Calculated properties

DFT (PBEsol) run on GeSi₂ (Imma), ε_[010] = +1%, uniaxial finished: wavenumber of the lowest-lying optical phonon at the Brillouin zone centre (negative if imaginary) = 97.98 cm^-1, κ_l,avg (300 K) = 46.02 W m⁻¹ K⁻¹, directionally averaged lattice thermal conductivity at 300 K without isotope scattering = 51.03 W m⁻¹ K⁻¹
r2SCAN+D3(BJ) run on Bi2OS2 (P4/nmm), +3% biaxial strain in the (110) plane finished: E(ε) − E(0) = 17.60 meV per atom, avg. in-plane stress (+ = tension) = 3.982 GPa
SevenNet-0 (machine-learned potential) run on KBC (P6₃/mmc) (remark: doubtful: it relaxed to a cell whose proportions differ from the given one's by over 8%) finished: formation energy per atom = 0.23 eV atom⁻¹
PBEsol+U run on Zr₂N₂O (I4/mmm) (remark: doubtful) finished: directionally averaged hole effective mass (harmonic mean) = 0.743 mₑ
LAK run on Ti₄GaC₂As (P6̄m2) (remark: doubtful: it includes the strain energy of another functional's geometry) finished: formation energy per atom = -0.83 eV atom⁻¹
DFT (LDA) run on Pd₃PtS₈ (P3̄m1) (remark: doubtful: it includes the strain energy of another functional's geometry) finished: PdS₂–PtS₂ mixing energy (P3̄m1 endmembers as reference) = 6.555 meV per atom
DFT (PBEsol) run on CdZnSeTe (Pmm2), +1% biaxial strain in the (001) plane finished: E(ε) − E(0) = 0.797 meV per atom, avg. in-plane stress (+ = tension) = 0.525 GPa
r2SCAN+D4 run on BSiPN₄ (R3), ε_biax = +1.5% in the (101̄0) plane finished: wavenumber of the lowest-lying optical phonon at the Brillouin zone centre (negative if imaginary) = 216.4 cm^-1, ⟨ε_∞⟩ = 3.571, direction-averaged n(0) = 1.890
vdW-DF3-opt2 run on Pt₂Rh₃Al₅ (P4/mmm) finished: DOS within ~0.2 eV of E_F = 0.418 states/eV per atom
DFT (r2SCAN) run on ordered Rb₀.₅Na₀.₅Br (R3̄m) (remark: without LO-TO splitting) finished: maximum zone-center phonon frequency (no LO-TO splitting) = 154 cm^-1
GFN1-xTB (tight binding) run on Si₅C (I4̄m2), under 10 GPa finished: cell volume per atom = 16.6 Å3/atom
r2SCAN+D3(BJ) run on In4SeS5 (Cm) finished: average nearest-neighbor distance around S (CN = 3) = 2.576 Å, average nearest-neighbor distance around Se (CN = 3) = 2.619 Å
DFT (PBEsol) run on GaIn₄As₄N (Imm2) finished: formation energy per atom = -0.06 eV atom⁻¹
DFT (r2SCAN) run on YNi4Si (Cmmm) finished: DOS within ~0.2 eV of E_F = 0.586 states/eV per atom, orientationally averaged unscreened plasma frequency = 4.420 eV, (ρλ)_avg over directions = 11.18 10⁻¹⁶ Ω m²
DFT (PBEsol) run on Y₂InSi (Amm2) (remark: without LO-TO splitting) finished: maximum zone-center phonon frequency (no LO-TO splitting) = 277 cm^-1
DFT (PBEsol) run on Ba2SrMgS4 (Cmmm) (remark: doubtful) finished: directionally averaged hole effective mass (harmonic mean) = 0.609 mₑ